Simulation summary

Formula  Space group  Method  Minimum optical phonon frequency ω_min at the Γ point (imaginary modes negative) [cm-1]  Phonon resistivity ρ_ph perpendicular to c at T = 300 K [μΩ·cm]  300 K lattice-scattering resistivity along c [μΩ·cm]  e-ph coupling constant  Electronic mean free path at T = 300 K [nm]
ordered W0.25Mo0.75C  P-6m2, #187  GGA-PBEsol  192.4  8.054  9.314  0.169  22.93